Calculated properties

| Compound | Space group | Functional | Wulff-averaged surface energy [J m⁻²] | Degree of flatness of the equilibrium particle shape | Elongation of the equilibrium crystal shape | Equilibrium morphology sphericity | Formation energy E_f of 5 nm NPs [eV/atom] |
|---|---|---|---|---|---|---|---|
| Nd4SbTe3 | Cmmm, #65 | r2SCAN+rVV10 | 0.62 | 1 | 1.05 | 0.81 | -1.477 |